When CsK3Pd2Cl8 (#69) is calculated with DFT-PBEsol, the energy of mixing from Cs2PdCl4 and K2PdCl4 in the P4/mmm structure is 5.692 meV/atom.
When CsKPdCl4 (#74) is calculated with DFT-r2SCAN (remark: doubtful: it includes the strain energy of another functional's geometry), the energy of mixing from Cs2PdCl4 and K2PdCl4 in the P4/mmm structure is 10.90 meV/atom.